Calculated properties

TASK gives In on Al's site near the interface of Al2O3 on As-terminated In0.5Ga0.5As(001) (5.1 Å into the amorphous Al2O3 from interface 1, the upper As-terminated (001) face of In0.5Ga0.5As against Al2O3, at a site bonded to 5 O) (remark: one site in one model; a metastable level in HSE06; includes a wider rearrangement of the stack; not converged with the cell's size; the same calculation in HSE06 missed its lab check) a transition level above valence band of In0.5Ga0.5As (-1/-2) of 0.16 eV.